When monoclinic gadolinium molybdate is calculated with DFT-r2SCAN (remark: the magnetic order is undecided), the net spin moment is 0.8 μB/atom.
We ran r²SCAN+U on Rb2FeGeO4 (I-4) and found that its maximum atomic magnetic moment μ_max is 3.36 μ_B, its magnetization is 0.00 T and its energy of the lowest non-ferromagnetic order relative to the ferromagnetic state is -2 meV per magnetic atom.
We ran DFT-PBEsol on La2Ga3AlN6 (P1) and found that its bulk modulus K is 148 GPa.
When Pb3Ge10Te10S3 (R3) is calculated with r²SCAN+rVV10, the net spin moment is 0.0 μB/atom.
We ran r²SCAN+rVV10 on a (01-15)-oriented SrAl2Ge2As2 surface (R-3m) and found that its surface energy is 0.9 J/m2.
When La2YSi6N11 (P4bm) is calculated with DFT-r2SCAN, the bulk modulus K is 156 GPa.
We ran strained cells' levels (r²SCAN, without spin-orbit coupling) on ilmenite-type zinc metagermanate (temperature: 300, bands: hse06, carriers: electrons, doping: 19) and found that its deformation potential Ξ of the conduction band is 9.6 eV.
When Si7P8 (C2/m) (temperature: 300) is calculated with Boltzmann equation in the hybrid HSE06, the direction-averaged lattice thermal conductivity κ_lat at 300 K from the HSE06 phonon BTE is 30.45 W/(m K), the smallest eigenvalue of the HSE06 κl tensor at 300 K is 2.25 W/(m K), the lattice thermal conductivity anisotropy κ_max/κ_min at 300 K (HSE06) is 27.8, the mean relative phonon linewidth at 300 K (HSE06) is 0.4 % and the wave-like tunneling fraction of κL at 300 K from the Boltzmann transport equation with HSE06 is 1.00 %.
When a (100)-oriented Cs2Te3 surface (Cmc2_1) is calculated with r²SCAN+rVV10, the surface energy is 0.3 J/m2.
We ran DFT-r2SCAN on Li2La2Pr4Ga (I4/mmm) and found that its G-modulus is 15 GPa and its Young's modulus is 38 GPa.
We ran r²SCAN+U on a (001)-oriented MnRh2O4 surface (P2/m) and found that its surface energy is 1.0 J/m2.
When RuOs3B4 (P-6m2) is calculated with DFT-HSE06, the ρ is 14.70 g/cm³ and the energy relative to the most stable decomposition products is 0 meV/atom.